First-principles data

At the r²SCAN level, (100) cleavage through a layer of substitutional Cr on Ti sites in titanium(III) nitride in Fm-3m, No. 225 (Cr coverage 2.79 nm⁻², i.e. 1 per 4 surface primitive cells, neutral supercell, 2.12 Å interplanar spacing at the cut, both fracture faces terminated by Ti and N) (remark: not checked against measurements) shows an E<sub>seg</sub> per Cr atom (bulk → relaxed cleavage surface, negative values weaken cohesion) of -0.16 eV, a relative shift of the relaxed separation work from the pure-crystal value of -2.4 % and a relaxed W<sub>sep</sub> (total for the two surfaces) of 2.89 J/m².